{"compound": "pseudomorphic Nb overlayer on Re(0001)", "method": "r2SCAN+rVV10", "smaller principal misfit strain relative to its own bcc (110) plane (tensile positive) [%]": -16.5, "maximum principal misfit strain against its own bcc (110) plane (positive in tension) [%]": 2.3, "equi-biaxial in-plane strain referenced to volume-matched fcc (111) (positive = tensile) [%]": -6.2}
{"compound": "pseudomorphic Fe on graphene", "method": "r2SCAN+rVV10", "smaller principal misfit strain relative to its own bcc (110) plane (tensile positive) [%]": -14.0, "maximum principal misfit strain against its own bcc (110) plane (positive in tension) [%]": 5.3, "equi-biaxial in-plane strain referenced to volume-matched fcc (111) (positive = tensile) [%]": -3.5}
{"compound": "pseudomorphic Mo overlayer on Pd(111)", "method": "r2SCAN+rVV10", "smaller principal misfit strain relative to its own bcc (110) plane (tensile positive) [%]": -12.5, "maximum principal misfit strain against its own bcc (110) plane (positive in tension) [%]": 7.2, "equi-biaxial in-plane strain referenced to volume-matched fcc (111) (positive = tensile) [%]": -1.8}
{"compound": "pseudomorphic V on Au(111)", "method": "r2SCAN+rVV10", "smaller principal misfit strain relative to its own bcc (110) plane (tensile positive) [%]": -2.5, "maximum principal misfit strain against its own bcc (110) plane (positive in tension) [%]": 19.4, "equi-biaxial in-plane strain referenced to volume-matched fcc (111) (positive = tensile) [%]": 9.4}
{"compound": "coherent Ta film on TiN(111) whose next N plane is entirely O", "method": "r2SCAN+rVV10", "smaller principal misfit strain relative to its own bcc (110) plane (tensile positive) [%]": -9.3, "maximum principal misfit strain against its own bcc (110) plane (positive in tension) [%]": 11.1, "equi-biaxial in-plane strain referenced to volume-matched fcc (111) (positive = tensile) [%]": 1.8}
{"compound": "pseudomorphic Fe overlayer on Re(0001)", "method": "r2SCAN+rVV10", "smaller principal misfit strain relative to its own bcc (110) plane (tensile positive) [%]": -3.6, "maximum principal misfit strain against its own bcc (110) plane (positive in tension) [%]": 18.0, "equi-biaxial in-plane strain referenced to volume-matched fcc (111) (positive = tensile) [%]": 8.2}
{"compound": "pseudomorphic Pt overlayer on V(110)", "method": "r2SCAN+rVV10", "lower principal misfit strain (positive if stretched) (against its own fcc (111)) [%]": -12.5, "higher principal misfit strain (positive if stretched) (against its own fcc (111)) [%]": 7.2, "in-plane misfit strain with respect to bcc (110) of the same atomic volume (positive in tension) [%]": -4.5}
{"compound": "pseudomorphic Ir overlayer on Mo(110)", "method": "r2SCAN+rVV10", "lower principal misfit strain (positive if stretched) (against its own fcc (111)) [%]": -5.3, "higher principal misfit strain (positive if stretched) (against its own fcc (111)) [%]": 15.9, "in-plane misfit strain with respect to bcc (110) of the same atomic volume (positive in tension) [%]": 3.3}